Computed values

Within DFT (r2SCAN), HfBeB in P6̄m2 is found to have a Be quadrupolar coupling constant C_Q (absolute value) of 0.254 MHz, a maximum beryllium nuclear quadrupole resonance (NQR) frequency of 0.127 MHz, a principal EFG component V_zz at the B site of 0.34 ×10²¹ V/m², an EFG asymmetry parameter η at the B site of 0.00, a B quadrupolar coupling constant C_Q (absolute value) of 0.336 MHz and a maximum boron nuclear quadrupole resonance (NQR) frequency of 0.168 MHz. MgTeO4 in Pbcn was studied in r2SCAN shifted to the HSE06 gap, where its refractive index n_a at 589 nm equals 1.84, its refractive index n_b at 589 nm equals 1.92 and its n_c(589 nm) equals 1.91. LiBiHfS4 in Imma was studied in r2SCAN shifted to the HSE06 gap, where its calculated energy difference ΔE (absorption onset minus band gap) equals 0.86 eV, its direct absorption onset at α = 10 μm⁻¹ equals 2.80 eV, its direct optical absorption coefficient α at λ = 589 nm equals 0.031 per μm and its ideal solar conversion efficiency of a 0.5 micron thick PV cell without phonon-assisted absorption equals 6.7 %. Mo₂FePt in P4/mmm was studied in DFT (r2SCAN), where its ρλ figure of merit along the worst transport axis equals 11.0 ×10⁻¹⁶ Ω m². Within hybrid DFT (HSE06), C₁₄H₁₆B₂FeO₄ in C2/m is found to have a calculated band gap of 4.7 eV. Mn₃NpO₆F₂ in C2/m was studied in r2SCAN+U, where its formation energy relative to the convex hull equals 51 meV per atom, its ρ equals 6.01 g/cm³ and its E_form (SOC) equals -2.588 eV/atom. MnPd₃Au₂ in Cmmm was studied in DFT (r2SCAN), where its calculated band gap including spin-orbit coupling equals 0.00 eV. Y4BiSb2As in P2/m was studied in r2SCAN+rVV10, where its perceptual lightness L* equals 68, its a* coordinate in CIELAB color space equals 1, its b* (CIELAB color) equals 1 and its C* (CIELAB color) equals 2.